TiPd7Cu4 (space group P-3m1), (10-10) facet, 3.7 Å film
functional: EAM (force field)
specific surface energy: 1.8 J/m^2

SnGe2C (space group P-6m2), neutral Va_Ge defect (next to 4 Ge), 32-atom cell, from the pure elements
functional: SevenNet-l3i5 (machine-learned potential)
defect formation energy: 0.2 eV

KLi2Au3P2 (space group R-3m)
functional: SevenNet-0+D3(BJ) (machine-learned potential)
maximum phonon frequency at Γ (simulation cell): 367.1 cm-1

HfSn2S3Se3 (space group R3)
functional: PET-MAD-S 1.6+D3(BJ) (machine-learned potential)
arithmetic mean of the Voigt and Reuss shear moduli: 20.70 GPa
Hill-averaged Young's modulus: 51.98 GPa
C11: 111.9 GPa
C12: 35.41 GPa
C13: 12.76 GPa
C33: 34.34 GPa

BaCoSeSO8 (space group Cm)
functional: PBEsol+SOC
largest local spin magnetic moment μ_spin: 2.595 μ_B
maximum absolute site-resolved orbital moment m_orb: 0.127 μ_B

Ti4RhCo (space group P4/mmm), (110) surface, 8.5 Å film
functional: GGA-PBEsol
density of states within about 0.2 eV of the Fermi energy: 1.218 states/eV per atom
largest local spin magnetic moment μ_spin: 0.000 μ_B

Sr3CaIrO6 (space group R-3c)
functional: r²SCAN
largest local spin magnetic moment μ_spin: 0.518 μ_B

ramsdellite titania (space group Pnma), Lu_Ti defect, 1 in 8
functional: LDA
remark: doubtful: it includes the strain energy of another functional's geometry
substitutional energy: 2.1 eV

U3Sb4 (space group I-43d), Ta substituting for U, 1 in 12
functional: LDA
remark: doubtful: the moment doesn't fit the electron count, so bands are partly filled on this k-mesh
net magnetic moment of the simulation cell (spin only): 22.5 μ_B
largest local spin magnetic moment μ_spin: 1.889 μ_B

ZnO2 (space group Pa-3), Li substituting for Zn, 1 in 16
functional: r²SCAN
length of lattice vector a: 4.860 Å
mean dopant-site bond length (CN = 6): 2.108 Å
atomic volume change ΔΩ/Ω0: -0.756 %

ZrTa5Al2C4 (space group P-3m1), Hf_Ta defect (site 3 of 3), 1 in 20
functional: GGA-PBEsol
density of states within about 0.4 eV of the Fermi energy: 0.271 states/eV per atom

calcium metatantalate (space group C2/m), neutral Va_Ca defect, 36-atom cell
functional: HISS
remark: doubtful
theoretical widest DOS gap near the Fermi level EF: 3.157 eV
measured: undoped CaTa2O6 (phase not stated): band gap 4.0 eV

Mg3In (space group P63/mmc)
functional: vdW-DF2
density of states within about 0.4 eV of the Fermi energy: 0.431 states/eV per atom

ditantalum silicide (space group I4/mcm), Ag_Ta defect, 1 in 16
functional: r²SCAN
density of states within about 0.4 eV of the Fermi energy: 0.513 states/eV per atom

U2RhC2 (space group I4/mmm), (001) facet, 18.5 Å film
functional: GGA-PBEsol
net magnetic moment μ: 0.4 μB per atom

NiCu11Sn4 (space group Pmm2), neutral C_i defect, 32-atom cell, from the pure elements
functional: PET-OMat-S (machine-learned potential)
defect formation energy: 2.8 eV

Fe4Pt5 (space group I4/mmm)
functional: MACE-MPA-0 (machine-learned potential)
formation enthalpy: -0.2 eV/atom

In5Cl3I2 (space group C2/m)
functional: LDA
harmonic mean of the directional hole effective masses: 0.384 m_e

TaNi2Te3, Pd_Ni defect (9-fold site) in a sheet, 1 in 12
functional: WC
remark: doubtful: it includes the strain energy of another functional's geometry
substitutional energy: 0.1 eV

Y4IrIn (space group F-43m), Rh substituting for Ir, 1 in 4
functional: SevenNet-l3i5 (machine-learned potential)
substitutional energy: 0.2 eV

Ag3SiTe4 (space group I-42m), (100) facet, 15.4 Å film
functional: TM
remark: doubtful: it includes the strain energy of another functional's geometry
specific surface energy: 0.4 J/m^2

bcc tungsten, Gd_W defect, 1 in 32
functional: r²SCAN
remark: doubtful
substitutional energy: 2.5 eV

Ta3W3C2N4 (space group P3m1), neutral Ta vacancy (site 1 of 3), 48-atom cell, from the pure elements
functional: LDA
remark: doubtful: it includes the strain energy of another functional's geometry
defect formation energy: 3.8 eV

Pu2Ni2In (space group P4/mbm), (100) surface, 3.5 Å film
functional: HSE06
remark: not the ground state
density of states within about 0.2 eV of the Fermi energy: 0.537 states/eV per atom
spin polarisation near the Fermi level: 27.89 %
largest local spin magnetic moment μ_spin: 4.785 μ_B

YTi2Co3 (space group P4/mmm), (110) surface, 10.5 Å film
functional: vdW-DF-C09
remark: doubtful: it includes the strain energy of another functional's geometry
specific surface energy: 2.0 J/m^2

CoPt2 (space group I4/mmm)
functional: GGA-PBEsol
net magnetic moment μ: 0.9 μB per atom

CrMo3C2N2 (space group P3m1), (11-20) surface, 5.6 Å film
functional: GGA-PBEsol
E_vac − EF: 4.2 eV

MnFe6Al5 (space group Cmmm)
functional: r²SCAN
remark: doubtful: it relaxed to a cell whose proportions differ from the given one's by over 8%
formation enthalpy: -0.1 eV/atom

Rb2NiCl5 (space group I4mm), (100) surface, 14.1 Å film
functional: r²SCAN
ionisation energy: 6.8 eV

VMo3 (space group Fm-3m), (110) surface, 6.5 Å film
functional: HSE06
remark: doubtful: it includes the strain energy of another functional's geometry
specific surface energy: 3.4 J/m^2

CaY2ZrP4 (space group P2/m)
functional: AM05
density of states within about 0.4 eV of the Fermi energy: 0.178 states/eV per atom

BaCaSi (space group Pnma), (010) surface, 5.0 Å film
functional: HSE06
electron affinity (EA): 2.1 eV